DFT results

* B₃TaW₂ in Cmcm: r²SCAN+D4 magnetic moment per atom 0.00 μ_B/atom
* B₂S₃Ta₃ in P3m1: r²SCAN magnetic moment per atom 0.00 μ_B/atom
* K₂NaS₃SbSe in Cmc2₁: r²SCAN+rVV10 magnetic moment per atom 0.00 μ_B/atom
* ordered In₀.₈Al₀.₂N in Cmc2₁: r²SCAN+rVV10 magnetic moment per atom 0.00 μ_B/atom
* Au₂PaSn in Fm-3m: PBEsol magnetic moment per atom 0.00 μ_B/atom
* HgSe₃Sn₂ in R3m: r²SCAN+rVV10 magnetic moment per atom 0.00 μ_B/atom
* NpO₄Th in P4/mmm: r²SCAN+U (remark: the magnetic order is undecided) magnetic moment per atom 0.50 μ_B/atom
* CaAlB3O7 in Pc: r²SCAN magnetic moment per atom 0.00 μ_B/atom
* Be₃CaO₄ in P-62c: r²SCAN magnetic moment per atom 0.00 μ_B/atom
* C₉Ta₁₄TiV₃ in P3: r²SCAN magnetic moment per atom 0.00 μ_B/atom
* Ba₄In₂Se₅ in R-3m: r²SCAN magnetic moment per atom 0.00 μ_B/atom
* Mo₃Re₃Tc₂Zr₄ in Pm: r²SCAN magnetic moment per atom 0.00 μ_B/atom
* ordered Ga₁.₂Al₀.₈O₃ in C2/m: r²SCAN magnetic moment per atom 0.00 μ_B/atom
* In₂O₅Sn in Cmcm: r²SCAN magnetic moment per atom 0.00 μ_B/atom
* MgHfAuB3 in P-3m1: r²SCAN magnetic moment per atom 0.00 μ_B/atom
* AlCoFe₁₄ in Cmmm: r²SCAN magnetic moment per atom 2.39 μ_B/atom